crystal & system & theory & remark & stable charge with the Fermi level at the VBM of amorphous InGaZnO4 [e] & stable charge with the Fermi level at the CBM of amorphous InGaZnO4 [e] \\
\hline
O vacancy next to 2 substitutional N on 2 neighboring O sites, near the interface of amorphous SiO$_2$ on amorphous InGaZnO$_4$ & 0.3 Å into the amorphous SiO2 from interface 1 & HSE06 & one site in one model; shallow levels aren't counted; involves a charge at which two N have bonded as N2 or its anion; the defect moves or rebonds away from this site; includes a wider rearrangement of the stack & 6 & 0.00 \\